Calculated properties

Formula; Symmetry; Case; Method; Remark; Result
a single Mo adatom on two layers of pseudomorphic Co on Rh(111); -; -; DFT-PBEsol; "functionals disagree on its spin; the added element's arrangement is assumed"; "adatom–Co bond length (shortest) at the lowest-barrier diffusion transition state 2.13 Å; adatom z coordinate at the saddle point of the easiest hop, with the clean surface's topmost atom at z = 0 0.97 Å; net Bader charge at the saddle point of the lowest-energy hopping path 0.40 e; absolute Hirshfeld spin moment of the adatom at the saddle point of the easiest hop 0.85 Bohr magnetons"
Ti2AlC; P63/mmc, #194; vacancy-assisted Ca migration, occupying the Al lattice site, associated with a missing Al atom; optB86b-vdW on r2SCAN geometries; "not checked against measurements; a structure wasn't relaxed in its final electronic state"; solute–vacancy binding energy (positive = attractive) 0.00 eV
gallium(III) antimonide; F-43m, #216; Sb primary knock-on atom (PKA), primary knock-on atom with 4 bonds to Ga, directed along [0.17 -1 0.01], 48° from head-on with a bonded neighbor, aimed 1.8 Å wide of the Ga atom 4.8 Å ahead, 144-atom system at 0 K; r2SCAN molecular dynamics; -; "max. KE of any other atom (E_PKA = 17.2 eV) 2.2 eV; max. KE of any other atom (E_PKA = 18.8 eV) 3.3 eV; max. KE of any other atom (E_PKA = 20.6 eV) 4.6 eV"
SiMe4 adsorbed on bare β-Si3N4(0001); -; not dissociated, surface concentration 0.67E14 cm-2; r2SCAN+rVV10; "not checked against measurements; the surface is metastable, as it has a lower form; at best metastable, as a reacted form is lower in r2SCAN+rVV10"; E_slab+ads − E_slab − E_ads,free -1.19 eV
interstitial H near the interfaces of Hf0.5Zr0.5O2 over SiO2 on Si(001); -; 0.7 Å into the amorphous SiO2 from interface 2, the first interface of SiO2 with Hf0.5Zr0.5O2, bonded to 1 O at charge +1, bonded to 1 Hf + 1 Zr at charge -1; HISS; "one site in one model; one charge is only metastable; the H stays a proton, with its electrons on the stack's own atoms; the same calculation in HSE06 missed its lab check"; ε(+1/0) − E_VBM, Si 1.80 eV
4H-SiC; P63mc; Si on C's site next to interstitial H, on the hexagonal site of C, net spin 0 μB at charge +1 and 1 μB at charge 0, in a metastable form at charge +1; HISS; "one charge is never the lowest (negative U); one vibration describes it poorly; from an extrapolated curve; such values missed their lab check"; Huang–Rhys factor for lattice relaxation after the charge-state change +1 → 0, evaluated in charge state 0 18
a-InGaZnO (In:Ga:Zn = 5:1:6); -; "In atom (bonded to 5 O; 2.68 Å from the defect) at two interstitial H from a split H2 (charge 0; as one H on metal and a hydroxyl; the metals nearest to either H are Zn at 1.7 Å, Zn at 1.8 Å, In at 2.7 Å, Zn at 2.7 Å and Zn at 2.7 Å)"; HSE06 on r2SCAN geometries; "such values missed their lab check, which had only other elements; a learned potential made the glass"; QCC C_Q for In-115 -199 MHz
amorphous In-Zn oxide (In:Zn = 2:1); -; "In atom (bonded to 6 O; 3.79 Å from the defect) at an O vacancy holding one H (charge -1; as H on metal; the missing O was bonded to 3 In; nearest metals In at 1.8 Å, In at 2.1 Å, In at 2.7 Å, In at 3.5 Å and In at 3.6 Å)"; HSE06 on r2SCAN geometries; "such values missed their lab check, which had only other elements; a learned potential made the glass; it may ionize in a larger cell; metals trap two of the electrons, and in HSE06 such forms are almost never as stable as charge +1"; QCC C_Q for In-115 -133 MHz
bare monoclinic HfO2(-111); -; reaction WCl5 → WCl4* + Cl* (dissociative adsorption), 1.31 nm² cell; transition-state theory on RPBE//r2SCAN+rVV10; r2SCAN+rVV10 missed its lab check on barriers; "log10 k_ads→TS (k in s⁻¹) at 100 °C 6.8; log10 k_ads→TS (k in s⁻¹) at 200 °C 8.1; log10 k_ads→TS (k in s⁻¹) at 300 °C 8.8; log10 k_ads→TS (k in s⁻¹) at 400 °C 9.4"
amorphous In-Zn oxide (In:Zn = 1:3); -; "O atom (bonded to 2 In and 2 Zn; 3.16 Å from the defect) at an O vacancy holding one H (charge -1; as H on metal; the missing O was bonded to 1 In and 3 Zn; nearest metals Zn at 1.5 Å, Zn at 1.9 Å, In at 2.2 Å, Zn at 2.7 Å and Zn at 2.9 Å)"; LAK on r2SCAN geometries; "such values missed their lab check; a learned potential made the glass; it may ionize in a larger cell; metals trap two of the electrons, and in HSE06 such forms are almost never as stable as charge +1; the sign means little, as η is near 1"; NQCC C_Q for ¹⁷O -0.84 MHz
reaction Al(CH3CH(CH2)CH3)3* → Al(CH3CH(CH2)CH3)2* + CH3CH(CH2)CH3* on Al/Ni-terminated NiAl(110) precovered with 1.2 iPr-amd per nm²; -; 1.64 nm² cell, iPr-amd: N,N'-diisopropylacetamidinate; r2SCAN+rVV10//rev-vdW-DF2; "the same calculation in rev-vdW-DF2 missed its lab check on clean surfaces' barriers; it may split as it lands; getting through the layer probably has a higher barrier"; activation energy from the adsorbed reactant 0.25 eV
uncovered (110) surface of GeO2 with the rutile structure; -; ordered monolayer of the thiol C18H38S (R-SH → RS* + H*, R = octadecyl, H* on a surface anion); BEEF-vdW on rev-vdW-DF2 geometries; "not checked against measurements; sensitive to the slab's thickness; a small difference, which magnifies errors"; grafting energy per additional molecule between grafting densities of 2.80 and 3.74 nm⁻² (negative = favourable) -1.0 eV
nickel monosilicide; Pnma, #62; vacancy-assisted K migration, replacing silicon, paired with a silicon vacancy, b the shortest and c the longest axis; DFT-r2SCAN; "not checked against measurements; the host rearranges differently round the pair and the lone vacancy"; solute–vacancy binding energy (positive = attractive) 0.92 eV
the reaction SiH3N(CH3)2* → N(CH3)2* + SiH3* on Co/Si-terminated CoSi(100) precovered with 1.9 (Cp) per nm²; -; 1.56 nm² cell; harmonic transition-state theory on r2SCAN+rVV10//rev-vdW-DF2; "the same calculation in rev-vdW-DF2 missed its lab check on clean surfaces' barriers; it may split as it lands; the slab's lower magnetic state isn't used; may be too fast, as any rise to the separated fragments isn't counted"; "lg(k_fwd/s⁻¹) at 200 °C 1.1; lg(k_fwd/s⁻¹) at 300 °C 3.2; lg(k_fwd/s⁻¹) at 400 °C 4.7"
gas-phase silylation Cu(dmap)2 + Si2H6 → Cu(SiH3)(dmap) + SiH3OCH(CH2N(CH3)2)(CH3); -; dmap: 1-dimethylamino-2-propoxide; transition-state theory with Eckart tunneling on ωB97M-V//ωB97X-D3(BJ); not checked against measurements; "base-10 logarithm of the high-pressure-limit probability of reaction per collision at 100 °C -11.4; base-10 logarithm of the high-pressure-limit probability of reaction per collision at 200 °C -10.3; base-10 logarithm of the high-pressure-limit probability of reaction per collision at 300 °C -9.6; base-10 logarithm of the high-pressure-limit probability of reaction per collision at 400 °C -9.1"
corundum (aluminium oxide); -; complex formed by a F dopant on an O site and a Ca dopant on an Al site, charge +2, spin 1, about C1 symmetry, nucleus: Al with 6 O at 1.80 to 2.13 Å, 6.47 Å from the atom with the most spin; DFT-HSE06; the isotropic part lacks core polarization; "a_iso(²⁷Al) -12.4 MHz; b(²⁷Al) = (A_∥ − A_iso)/2 0.30 MHz"
zinc-blende gallium(III) arsenide; F-43m, #216; complex formed by a N dopant on an As site and a Ga-on-As antisite, charge +1, spin 1/2, about C1 symmetry, nucleus: N with 4 Ga at 2.03 to 2.07 Å, part of the defect, 3.99 Å from the atom with the most spin; DFT-HSE06; -; "isotropic hyperfine parameter A_iso of ¹⁴N -0.58 MHz; dipolar hyperfine coupling T of ¹⁴N (A∥ = A_iso + 2T) 0.30 MHz; ¹⁴N nuclear quadrupole coupling constant -0.23 MHz; EFG asymmetry (V_xx − V_yy)/V_zz 0.30; atomic spin population (Voronoi partitioning) 0.002 electrons; local p-channel spin population (PAW-sphere projection) 0.001 electrons"
3C-gallium(III) phosphide; -; complex formed by H at an interstitial site and a Cd dopant on a Ga site, ground-state configuration in each charge state; DFT-HSE06; "the pair may not be bound; it may have changed its form; not checked against measurements"; ε(0/-2) − E_VBM at -2% (001) biaxial strain, lowest-energy orientation 1.862 eV
Al3Hf; I4/mmm, #139; freestanding 0.81 nm (101) film, D0₂₂ structure, 9 atomic layers, Al-terminated on both faces with the cut 0.90 Å above the next Al layer, 300 K, current along [010]; RPBE on rescaled r2SCAN geometries; "not checked against measurements; partly reconstructed from the ideal cut"; "ballistic conductance per unit width 3.41 G₀/nm; area-specific ballistic conductance G_bal/A 0.323 ×10¹⁵ S/m²; ballistic conductance per unit area relative to bulk 0.633; σ/σ_bulk (same constant τ) 0.549"
wurtzite GaN; P63mc; vacancy of Ga next to interstitial F, net spin 2 μB at charge 0 and 1 μB at charge -1; HISS; "the same atoms are lower as another defect; the spin is unsure; such values missed their lab check"; "emission FWHM at 0 K for electron capture in charge state 0 0.44 eV; emission bandwidth at 0 K for hole capture by a center of charge -1 0.43 eV"
hexagonal lanthanum(III) oxide; -; vanadium dopant on a La site, overall spin moment 0 μB when the defect charge is +2, 1 μB when it is +1; DFT-HSE06; "the host also self-traps holes; such barriers missed their lab check, and real ones can be far lower"; "classical hole capture barrier at charge +1 from the configuration coordinate diagram 0.26 eV; activation barrier for capture of a hole at charge +1, Marcus model 0.22 eV"
silicon carbodiimide nitride; Aea2, #41; Zn dopant on a C site; DD-RSH-CAM; "a charge may not be stable; the carriers may be the host's own"; "(+3/+2) defect level above the top of the valence band 1.02 eV; (+3/+2) defect level below the bottom of the conduction band 6.44 eV; (+2/+1) defect level above the top of the valence band 1.09 eV; (+2/+1) defect level below the bottom of the conduction band 6.36 eV; (−2/−4) defect level above the top of the valence band 7.37 eV; (−2/−4) defect level below the bottom of the conduction band 0.09 eV"
a-InGaZnO (In:Ga:Zn = 1:3:6); -; "Ga atom (bonded to 4 O; 3.30 Å from the defect) at an O vacancy holding one H (charge -1; as H on metal; the missing O was bonded to 2 Ga and 1 Zn; nearest metals Ga at 1.7 Å, Zn at 1.9 Å, Ga at 2.5 Å, Zn at 3.2 Å and Ga at 3.3 Å)"; DFT-r2SCAN; "not checked against measurements; a learned potential made the glass; it may ionize in a larger cell; metals trap two of the electrons, and in HSE06 such forms are almost never as stable as charge +1; without the cell's charged background, about 0.2 eV higher per unit of positive charge; with the core hole its sign may differ"; "Ga 1s binding energy shift without final-state effects, relative to the Ga average in the defect-free film 0.49 eV; initial-state ΔBE(Ga 1s) vs. the same atom without the defect -0.06 eV"
a-InGaO (In:Ga = 1:5); -; "O atom (bonded to 3 Ga; 2.72 Å from the defect) at an O vacancy holding one H (charge -1; as H on metal; the missing O was bonded to 3 Ga; nearest metals Ga at 1.7 Å, Ga at 1.8 Å, Ga at 2.2 Å, In at 3.2 Å and Ga at 3.4 Å)"; DFT-r2SCAN; "not checked against measurements; a learned potential made the glass; metals trap two of the electrons, and in HSE06 such forms are almost never as stable as charge +1; without the cell's charged background, about 0.2 eV higher per unit of positive charge; with the core hole its sign may differ"; "O 1s binding energy shift without final-state effects, relative to the O average in the defect-free film 0.23 eV; initial-state ΔBE(O 1s) vs. the same atom without the defect 0.18 eV"